DFT results

compound & system & theory & remark & effective activation Gibbs energy at 80 °C (maximum rise above the lowest preceding minimum, reactants included) [kJ mol⁻¹] & decadic logarithm of the Eyring–Polanyi rate per bond in s⁻¹ at 80 °C with the pre-formed etchant complex at 1 mol dm⁻³ \\
\hline
H3O⁺-assisted cleavage of the Si–N bond of Si(OH)3-NHSiF3 (a Si3N4 model cluster) by HF in water & extra explicit H2O: 3, etchant: 1 mol/L, preassociated, mechanism: associative & ωB97M-V/SMD//B3LYP-D4 & this method missed its lab check; the change with temperature is unreliable; ωB97M-V's Si-N barriers are far below those from measured etch rates & 64.6 & 3.3 \\